DFT results

Formula; Method; Remark; ΔE_v (HfSe₂ relative to InOBr) [eV]
bilayer with InOBr on top of HfSe₂; r2SCAN+rVV10 with HSE06 band edges; this method failed a lab check: barrier for holes; 2.06